{"formula": "TiPtSi", "sg": "Pnma", "xc": "r2SCAN meta-GGA", "volume [Å³ per atom]": 15}
{"formula": "CaFe3Ti4O12", "sg": "Im-3", "xc": "HSE06, on the structure from r2SCAN+U", "electronic permittivity in HSE06": 5.78}
{"formula": "Ba3Ge6O9N4", "sg": "P3", "xc": "HSE06 hybrid DFT", "calculated least direct gap [eV]": 4.87, "calculated band gap with spin-orbit coupling [eV]": 4.76}
{"formula": "HfGeTe3", "sg": "Pnma", "xc": "r2SCAN meta-GGA", "formation energy [eV per atom]": -0.6}
{"formula": "ordered Hg0.5Zn0.5Te0.5Se0.5", "sg": "R3m", "case": "element: Hg", "xc": "r2SCAN+rVV10, harmonic", "root-mean-square displacement of Hg along one axis at 298 K by r2SCAN [Å]": 0.191}
{"formula": "Ti4CoBi2", "sg": "I4/mcm", "xc": "r2SCAN meta-GGA", "share of sunlight that a flat surface absorbs [%]": 46, "transmittance of daylight through a film 200 nm thick [%]": 0.00, "plasmonic quality −ε1/ε2 at 555 nm": 0.00, "reflectance at 555 nm [%]": 49}
{"formula": "ScMoO2", "sg": "C2/c", "xc": "r2SCAN+U", "free path beyond which half of the heat is carried at 300 K by the Boltzmann equation in r2SCAN+U [nm]": 87.7, "share of the heat-carrying phonons' scattering that is by four-phonon collisions at 300 K by the Boltzmann equation in r2SCAN+U [%]": 8.4}
{"formula": "Sb(N3)Cl4", "sg": "P21/c", "xc": "r2SCAN+rVV10", "bulk modulus [GPa]": 11}
{"formula": "Mg2CdTe3", "sg": "Cc", "xc": "HSE06 hybrid DFT", "calculated band gap [eV]": 2.6}
{"formula": "TiVB2", "sg": "Amm2", "xc": "r2SCAN meta-GGA", "formation energy [eV per atom]": -0.9}
{"formula": "Sc2TiN3", "sg": "I4/mmm", "xc": "r2SCAN meta-GGA", "spread of the superconducting gap over the Fermi surface in r2SCAN, with any correction for spin-orbit coupling [%]": 319, "London penetration depth without defects in r2SCAN, with any correction for spin-orbit coupling [nm]": 47, "coherence length without defects [nm]": 506, "product of λ and the phonons' mean square energy in r2SCAN, with any correction for spin-orbit coupling [meV²]": 841, "logarithmic mean energy of the phonons that couple in r2SCAN, with any correction for spin-orbit coupling [meV]": 34.7}
{"formula": "Cd2ZnSe3", "sg": "Imm2", "xc": "derived from AMSET without the carriers' screening of phonons (r2SCAN's bands fitted to HSE06's, with spin-orbit coupling), and from the phonons' Boltzmann equation (r2SCAN+rVV10)", "peak figure of merit with electrons at 300 K for the calculated lattice": 0.0158}